Calculated properties

ωB97M-V/C-PCM//B3LYP-D4 predicts that the Ge–H bond of the SiGe model cluster Ge(SiH3)3–H oxidized by aqueous CH3C(O)OOH in the presence of HF (+3 explicit H2O, [preassociated etchant] = 1 M, one-step oxidation) (remark: this method missed its lab check) has a Gibbs energy of the reactant complex relative to the separated reactants (25 °C) of 35.0 kJ/mol and a Gibbs energy of the product complex relative to the separated reactants (25 °C) of -329.3 kJ/mol.

B3LYP-D4/C-PCM with 12 explicit outer waters predicts that [Sc(NO3)(OH)(H2O)4]+ in aqueous media (pentagonal bipyramidal, singlet, ligand bound by 2 O; ligand, in any protonation state: nitrate) has a mean bond length from Sc to the ligand's O of 2.310 Å, a mean bond length from Sc to hydroxide of 2.002 Å, a mean bond length from Sc to water of 2.200 Å, a number of hydrogen bonds donated to the outer waters of 7 and a number of hydrogen bonds accepted from the outer waters of 5.